Simulation summary

AuInSe2 in P3m1, trigonal
functional: DFT (PBEsol)
density of electronic states g(E) within roughly 0.2 eV on either side of the Fermi level: 0.181 states/eV per atom

LiCoRe2O8 in C2/c, monoclinic
functional: PBE+U
max. atomic spin moment ms: 2.310 μ_B

Al4HfZrC5 in R3m, rhombohedral, pressure: 3 GPa
functional: DFT (LDA)
V/N: 11 Å³ per atom

Sn7Si in Cm, monoclinic, +1.5% biaxial (001) strain at constant perpendicular cell length
functional: PET-MAD-S 1.6 (machine-learned potential)
energy relative to the unstrained structure: 4.644 meV/atom
mean in-plane normal stress in the tension-positive convention: 1.424 GPa